Computed values

Within r2SCAN meta-GGA, the (110) surface of tetragonal Sn₂MoO₆ (tin molybdenum oxide) (space group P4₂/mnm) is found to have a surface energy per unit area of 1.11 J m⁻².
Within r2SCAN meta-GGA, the (110) surface of tetragonal BaCu₉Ge₄ (barium copper germanide) (space group I4/mcm) is found to have a surface energy per unit area of 1.19 J m⁻².